DFT results

[r2SCAN] Be₂NpSi₂ [P4/nmm, No. 129]: Be–Si nearest-neighbor distance = 2.25 Å, Np–Si nearest-neighbor distance = 3.00 Å
[r²SCAN+rVV10] F₃₀O₆Te₇ [P1̄, No. 2]: Te–F nearest-neighbor distance = 1.84 Å, Te–O nearest-neighbor distance = 1.90 Å
[r2SCAN] Mn2SbAs [P-6m2]: Mn–As nearest-neighbor distance = 2.66 Å, Mn–Sb nearest-neighbor distance = 2.75 Å
[r²SCAN+rVV10] Cl₆Cs₂RbY [Pmmn, No. 59]: Y–Cl nearest-neighbor distance = 2.61 Å, Rb–Cl nearest-neighbor distance = 3.12 Å, Cs–Cl nearest-neighbor distance = 3.49 Å
[r²SCAN+U] Ce3Th2O9 [Cm]: Ce–O nearest-neighbor distance = 2.24 Å, Th–O nearest-neighbor distance = 2.37 Å
[r²SCAN+rVV10] Br₆Na₃Pd [R3̄, No. 148]: Pd–Br nearest-neighbor distance = 2.54 Å, Na–Br nearest-neighbor distance = 2.90 Å
[r²SCAN+rVV10] C15H11Cl2N3O2S [P-1]: C–Cl nearest-neighbor distance = 1.73 Å
[r2SCAN] BaNiIn2 [Cmcm]: Ni–In nearest-neighbor distance = 2.67 Å, Ba–Ni nearest-neighbor distance = 3.23 Å